First-principles data

surface reaction H₂O_ads → OH_ads + H_ads on Mo(110) with 12.5 × 10¹⁴ cm⁻² of preadsorbed CO, slab cell with a surface area of 1.12 nm² / harmonic transition-state theory on RPBE//rev-vdW-DF2 (remark: the reactant is unbound in this method, so this means little) / log10 of the forward rate constant in s⁻¹ at 200 °C: 8.2 / log10 of the forward rate constant in s⁻¹ at 300 °C: 9.1 / log10 of the forward rate constant in s⁻¹ at 400 °C: 9.8
monoclinic HfO₂(-111) hydroxylated to 2.3 bridged and 2.3 terminal OH groups/nm², surface O atom (bonded to 2 Hf, and to Ta of the adsorbate; 0.6 Å below the adsorbate-free surface's top heavy atom) beside the adsorbed product of the step O-Ta(NMe2)4* + H2O → O-Ta(NMe2)3(OH)* + HNMe2 (earlier: Ta(NMe2)5 binds at O-H and loses NMe2 as HNMe2), at a coverage of 0.76/nm² / HSE06 ΔSCF on r2SCAN+rVV10 geometries (remark: its lab check passed, but had no case like this; the product may have lower forms) / EB(O 1s) (adsorbate-free surface E_vac = 0, calibrated to one experimental line): 535.15 eV / O 1s relative binding energy (substrate line set to zero): -0.05 eV
α-quartz SiO₂(0001) surface with 9.7 F atoms/nm², etch step (*O)SiF3 + HF(g) + NH3(g) → *OH + NH3(g) + SiF4(g) (HF breaking the last Si-O back bond, with NH3 as the proton's relay; once the site has reacted with 1 HF), A_cell = 1.44 nm² / HSE06-D3(BJ)//r2SCAN+rVV10 with a CCSD(T) cluster correction (remark: r2SCAN+rVV10 missed its lab check on barriers; a barrierless path may exist) / Ea from an intermediate: 0.81 eV / ΔE‡ measured from the separated reactants: -0.04 eV / activation energy of the reverse reaction starting from the adsorbed products: 1.06 eV / effective barrier (largest energy rise from an earlier to a later state along the pathway, including desorption): 1.01 eV
cubic Al3 As4 In1 (P-43m, #215), Rh_{In} defect, atomically ordered alloy / r2SCAN with HSE06 band edges (remark: less sure for a partly filled d or f shell) / (+1/0) charge transition level above the VBM: 0.73 eV / (+1/0) charge transition level below the CBM: 1.42 eV / (0/−1) charge transition level above the VBM: 1.04 eV / (0/−1) charge transition level below the CBM: 1.11 eV